Within LAK ΔSCF on r2SCAN geometries, a Ga atom (neighbours O at 1.84, 1.86 and 1.96 Å; H at 1.58 Å; nearest metal In at 2.80 Å; 1.58 Å from the defect) at an O vacancy holding two H (charge 0; as two H on metals; the missing O was bonded to 2 In and 1 Ga; nearest metals Ga at 1.8 Å, In at 2.3 Å, In at 2.4 Å, Ga at 3.2 Å and Ga at 3.4 Å) in low-density non-crystalline InGaZnO4 (mass density 5.24 g/cm³) (remark: not checked against measurements; a learned potential made the glass) is found to have a core-electron binding energy shift ΔCEBE of Ga 2p from the Ga mean in the defect-free film of -0.06 eV.